r²SCAN with the gap of HSE06, with independent particles predicts that CaReB4 (Pbam, #55) has a film extinction coefficient at 193 nm of 1.99, a film refractive index at 193 nm of 2.13 and a film thickness required to reach an optical density of 3 at 193 nm of 53 nm.
DFT-r2SCAN gives Ti2VC3(010) surface (Immm, #71) a vacuum work function of 4.11 eV.
Boltzmann equation in PET-MAD, on a structure that the potential relaxed and DFT didn't predicts that HgCdZnS3 (Imm2, #44) (temperature: 300) has a relative coherence contribution to the lattice thermal conductivity at room temperature (BTE, machine-learned potential) of 8.74 %, a 4-phonon scattering normalised by total scattering for heat-transporting modes at room temperature (phonon Boltzmann equation, MLFF) of 26.9 %, a phonon mean free path at which the normalized cumulative κL reaches 0.5 (BTE with an MLFF, T = 300 K) of 7.5 nm, a lattice thermal conductivity along the a axis at room temperature from the Boltzmann transport equation with a machine learning interatomic potential of 1.78 W/(m·K), a bb component of the lattice thermal conductivity tensor at room temperature (BTE with MLIP force constants) of 1.79 W/(m·K) and a lattice thermal conductivity κL in the c direction at room temperature from the phonon BTE with a machine learning interatomic potential of 0.61 W/(m·K).
DFT-r2SCAN gives Na10CaPdSc6O16 (C2/m, #12) a density of 3.59 g/cc, an E_hull (compound itself excluded from the hull) of 44 meV per atom and an E_coh of 5.19 eV/atom.
ensemble Monte Carlo (on r²SCAN's valleys corrected by HSE06) predicts that SiSeS (I2_12_12_1, #24) (bands: hse06, direction: fastest, kelvin: 300, field: 100, length: 50) (remark: with couplings borrowed from higher states) has an electron vd,max of 0.89 10⁷ cm/s, an E-field to attain 90% of max. electron velocity of 140 kV/cm, a drop in electron drift velocity from its peak to its value at twice the peak field of 16 %, an electron vd (100 kV/cm) of 0.69 10⁷ cm/s, an average electron energy at 100 kV/cm of 0.063 eV and an average electron transit velocity for the first 50 nm traveled in a 100 kV/cm field of 0.67 10⁷ cm/s.
DFT-PBEsol gives HfTa2Sb (Cmcm, #63) a heat of formation of -0.28 eV/atom.
a calculation of effective masses (r²SCAN on HSE06's structure, without spin-orbit coupling) predicts that rutile-type CaBr2 (P42/mnm) has an energy separation to the next band at the valence band maximum of 0.28 eV.
DFT-r2SCAN predicts that Sc2GeSb (Cmcm) has a modulus of elasticity in shear of 45 GPa and a Young's modulus (Y) of 113 GPa.
DFT-r2SCAN gives SnGeSi4 (P2/m, #10) a V/N of 23.4 Å^3/atom.
DFT-r2SCAN gives Sr2Ga2O5 (Pbca, #61) a heat of formation of -2.60 eV/atom.
r²SCAN+rVV10 predicts that Sn3Se2S (Pnma, #62) has a B0 of 31 GPa.
r²SCAN+rVV10 predicts that Cs2In2Sb2I(001) surface (I4/mmm, #139) has a specific surface energy of 0.26 J m-2.